| Compound | Symmetry | Case | Theory | Remark | Result |
|---|---|---|---|---|---|
| diamond cubic Si | - | S–Pt defect pair (SSi–PtSi), charge -1, spin 1/2, about Cs symmetry, nucleus: Si with 4 Si at 2.36 to 2.37 Å, 5.96 Å from the atom with the most spin, mean of 2 alike | DD-PBE0 on HSE06 geometries | this charge is never the stable one | Voronoi spin population of the atom 0.032 electrons |
| zinc-blende GaAs | F-43m | interstitial W, charge +2, spin 1, about C3v symmetry, nucleus: W with 4 Ga at 2.56 to 2.69 Å and 6 As at 2.78 to 2.85 Å, part of the defect and with the most spin | DD-PBE0 on HSE06 geometries | - | Voronoi spin population of the atom 1.315 electrons |
| zinc-blende GaP | - | Au on the Ga site (AuGa), charge +1, spin 3/2, about Td symmetry, nucleus: Ga with 4 P at 2.35 to 2.37 Å, 3.85 Å from the atom with the most spin, mean of 12 alike | PBEsol on HSE06 geometries | the ground state is unsure; a mean over unlike nuclei or directions; not a gapped ground state in this method | Voronoi spin population of the atom 0.018 electrons |
| HfZrO$_{4}$ (hafnium zirconium oxide) | Pc | Ti–Al defect pair (TiHf–AlHf), polar orthorhombic phase, Hf and Zr in alternate (001) planes, charge -2, spin 1/2, about C1 symmetry, nucleus: Zr with 7 O at 2.05 to 2.24 Å, 3.39 Å from the atom with the most spin | HSE06 hybrid DFT | - | Voronoi spin population of the atom 0.003 electrons; PAW-sphere s spin population of the atom 0.001 electrons; d contribution to the site's PAW-sphere spin magnetisation 0.002 electrons |
| w-AlN | - | Hf–C defect pair (HfAl–CN), charge -1, spin 1/2, about Cs symmetry, nucleus: Hf with 1 C at 2.05 Å and 3 N at 2.06 to 2.14 Å, part of the defect and with the most spin | HSE06 hybrid DFT | - | Voronoi spin population of the atom 0.277 electrons; PAW-sphere s spin population of the atom 0.003 electrons; PAW-sphere p spin population of the atom 0.013 electrons; d contribution to the site's PAW-sphere spin magnetisation 0.154 electrons |
| 3C-SiC | - | W on the Si site (WSi), 3C polytype, charge +1, spin 1/2, about D2d symmetry, nucleus: Si with 4 C at 1.87 to 1.90 Å, 3.13 Å from the atom with the most spin, mean of 8 alike | r²SCAN on HSE06 geometries | - | Voronoi spin population of the atom 0.018 electrons |
| monoclinic ZrO$_{2}$ | P2$_{1}$/c | Ti–C defect pair (TiZr–CO), charge +1, spin 1/2, on the O site with 3 Zr at a mean 2.09 Å, about C1 symmetry, nucleus: Zr with 7 O at 2.03 to 2.38 Å, 3.16 Å from the atom with the most spin | r²SCAN on HSE06 geometries | this charge is never the stable one | Voronoi spin population of the atom 0.020 electrons |
| hafnon (HfSiO$_{4}$) | - | P–Al defect pair (PSi–AlSi), charge +1, spin 1/2, about Cs symmetry, nucleus: Hf with 8 O at 2.06 to 2.29 Å, 2.2 Å from the atom with the most spin | HSE06 hybrid DFT | - | Voronoi spin population of the atom -0.009 electrons; PAW-sphere p spin population of the atom -0.001 electrons; d contribution to the site's PAW-sphere spin magnetisation -0.009 electrons |
| hexagonal La$_{2}$O$_{3}$ | - | Ni on the La site (NiLa), charge 0, spin 3/2, about C3v symmetry, nucleus: La with 7 O at 2.34 to 2.74 Å, 3.34 Å from the atom with the most spin, mean of 3 alike | r²SCAN on HSE06 geometries | - | Voronoi spin population of the atom -0.002 electrons |
| diamond-cubic Ge | - | Cr interstitial defect (Cr$_\text{i}$), at the measured lattice, charge +1, spin 5/2, about Td symmetry, nucleus: Ge with 4 Ge at 2.45 to 2.51 Å and 1 Cr at 2.86 Å, 2.86 Å from the atom with the most spin, mean of 6 alike | DD-PBE0 on HSE06 geometries | - | Voronoi spin population of the atom 0.050 electrons |
| o-HfO$_{2}$ | Pca2$_{1}$ | Y–F defect pair (YHf–FO), charge +1, spin 1/2, on the O site with 3 Hf at a mean 2.10 Å, about C1 symmetry, nucleus: Hf with 7 O at 2.03 to 2.28 Å, 4.54 Å from the atom with the most spin | r²SCAN on HSE06 geometries | the electron may be partly the host's own | Voronoi spin population of the atom 0.000 electrons |
| α-quartz SiO2 | P3221 | Hf on Si's site next to Zr on Si's site, charge +1, spin 1/2, about C1 symmetry, nucleus: Si with 4 O at 1.61 Å, 4.21 Å from the atom with the most spin | r²SCAN on HSE06 geometries | - | Voronoi spin population of the atom 0.000 electrons |
| theta-Al$_{2}$O$_{3}$ | - | N–Hf defect pair (NO–HfAl), charge -1, spin 1/2, on the Al site with 6 O at a mean 1.93 Å and the O site with 4 Al at a mean 1.93 Å, about Cs symmetry, nucleus: Hf with 1 N at 2.02 Å and 5 O at 2.04 to 2.29 Å, part of the defect and with the most spin | DD-PBE0 on HSE06 geometries | - | Voronoi spin population of the atom 0.374 electrons |
| C-type Y$_{2}$O$_{3}$ | - | Al on the Y site (AlY), charge -1, spin 1/2, on the Y site with 6 O at a mean 2.28 Å, about C1 symmetry, nucleus: Y with 6 O at 2.22 to 2.38 Å, 3.83 Å from the atom with the most spin | DD-PBE0 on HSE06 geometries | - | Voronoi spin population of the atom 0.097 electrons |
| β-Si3N4 | P63/m | Hf on Si's site next to Hf on Si's site, charge -1, spin 1/2, about C1 symmetry, nucleus: Si with 4 N at 1.68 to 1.74 Å, 3.24 Å from the atom with the most spin | DD-PBE0 on HSE06 geometries | - | Voronoi spin population of the atom 0.001 electrons |
| C | Fd$\bar{3}$m | C–Ge defect pair (C$_\text{i}$–Ge$_\text{C}$), charge +1, spin 1/2, about C1 symmetry, nucleus: C with 3 C at 1.30 to 1.39 Å, part of the defect, 1.3 Å from the atom with the most spin | r²SCAN on HSE06 geometries | - | Voronoi spin population of the atom 0.203 electrons |